DFT results

## monoclinic CdC4HO4N3·2H2O [P21/c, No. 14]
HSE06 results
theoretical band gap: 5.40 eV

## orthorhombic GaTa3C [Cmcm, No. 63]
r²SCAN results
theoretical band gap: 0.00 eV

## orthorhombic WBiO4 [Cmcm, No. 63]
r²SCAN+rVV10 results
theoretical band gap: 0.00 eV

## hexagonal Te2Se [P63mc, No. 186]
HSE06 results
theoretical band gap: 0.81 eV